DFT results

One Ne atom in organosilicate glass (SiCOH) with CH3/Si = 1/3 (Si30C10O55H30 model) (at the bottleneck of one simulation cell, centered 2.05 Å from the nearest atom of the unperturbed glass, shortest guest–host contact Ne···H 2.22 Å) was studied in r2SCAN+rVV10 (remark: the glass is a bond-switching model), where its length of the hop over the barrier equals 4.8 Å, its largest net move of an atom of the glass in the hop over the barrier equals 0.1 Å, its barrier of that single hop from its shallower side (at coarser settings) equals 0.09 eV and its barrier of that single hop from its deeper side (at coarser settings) equals 0.10 eV.

An In atom (bonded to 5 O and 1 H; to 5 O without the defect; 2.18 Å from the defect) at interstitial H (charge -1; as H on metal; nearest metals Zn at 1.7 Å, Zn at 1.9 Å, In at 2.2 Å, Ga at 2.7 Å and Ga at 3.1 Å) in InGaZnO4 (amorphous, quench rate = 3 K/ps) was studied in HSE06 on r2SCAN geometries (remark: such values missed their lab check, which had only other elements; a learned potential made the glass; usually not the lowest form at this charge; includes a lasting rearrangement of the glass), where its quadrupole coupling C_Q of ¹¹⁵In equals 211 MHz.

Within r2SCAN+rVV10, Sr/Mo co-substituted Pca2₁ ZrO2 (Sr on 3.12% of cation sites, Mo on 3.12% of cation sites) (zero external stress, random alloy modelled by one Zr30SrMoO64 SQS) is found to have a volume per cation site of 34.19 Å³ and a mean polar displacement of the anions from their fluorite sites of 0.281 Å.

the surface reaction CH3OH(ads) → CH2OH(ads) + H(ads) on Cp-covered Mo(110) (2.3 Cp nm⁻²) (surface cell area 1.75 nm²) was studied in RPBE//rev-vdW-DF2 (remark: any barrier to entering the layer is left out), where its energy of the transition state relative to the gas-phase reactant equals 1.07 eV.

Within DFT (r2SCAN), interstitial Ga in wurtzite GaN (P63mc) (charge +3) (remark: such values missed their lab check) is found to have an initial-state N 1s binding-energy shift from the perfect crystal (mean over 3 atoms 1.9 Å from the defect's centre) of 1.97 eV, an initial-state N 1s binding-energy shift from the perfect crystal (mean over 3 atoms 2.5 Å from the defect's centre) of 1.68 eV and an initial-state N 1s binding-energy shift from the perfect crystal (mean over 3 atoms 3.8 Å from the defect's centre) of 1.08 eV.

hydrogen interstitial (H_i) in a-In-Ga-Zn-O with In:Ga:Zn = 4:1:1 (174-atom supercell, sample 7) was studied in HISS (remark: a learned potential made the glass; not checked against measurements; corrected for the glass's own relaxation), where its transition level below conduction band (+1/-1, between each charge's most stable site, counting only the hydride at -1) equals -0.48 eV and its transition level below conduction band (+1/-1, between each charge's most stable site) equals -0.48 eV.

An N atom (bonded to 2 C and Zr, and to Ti of the surface; N-C 1.46 to 1.47 Å, N-Zr 2.33 Å, N-surface Ti 2.26 Å; one of 2 alike) of intact adsorbed ZrCp(NMe2)3 on clean TiN(100) (surface coverage 0.86 nm⁻²) was studied in r2SCAN ΔSCF on r2SCAN+rVV10 geometries (remark: its lab check passed, but had no case like this; the hole is probably overscreened in this small cell), where its core-level N 1s binding energy (from the Fermi level, calibrated to one measured line) equals 399.02 eV, its core-level N 1s binding-energy shift (relative to the substrate's own line) equals 1.80 eV and its final-state (screening) part of the N 1s shift (relative to the substrate's own line) equals 1.05 eV.

a neutral N atom interacting with a neutral Ti atom in vacuum (state: lowest found, energy reference: free atoms) was studied in scalar-relativistic ωB97M-V (remark: not checked against measurements), where its interaction energy (0.8 Å apart) equals 61.73 eV, its interaction energy (0.9 Å apart) equals 32.13 eV, its interaction energy (1 Å apart) equals 15.76 eV, its interaction energy (1.1 Å apart) equals 6.408 eV, its interaction energy (1.2 Å apart) equals 0.930 eV and its interaction energy (1.3 Å apart) equals -2.221 eV.